Calculated properties

Calculations on the etch step F(g) → F (on its neighbour Si), with the surface's Si-Si parted (the first reaction of F• near the Ge-Si back bond of (*Si)2GeF2; once the site has reacted with 1 F2; Ge in place of the reacting Si atom) on mono-F-terminated Si(100)-(2×1) (one F bonded to each dimer atom) (1.18 nm² cell) with r²SCAN+rVV10 yield a ZPE correction to the reaction energy (separated reactants → product) of 0.05 eV.